{"compound": "Si(111), with one H on each top Si atom", "system": "etch step (*Si)GeF3 + F2(g) → *SiF + GeF4(g) (F2 breaking the last Ge-Si back bond), 1.15 nm² cell", "method": "r2SCAN+rVV10", "zero-point correction to the reaction energy (from the separated reactants to the separated products) [eV]": 0.06}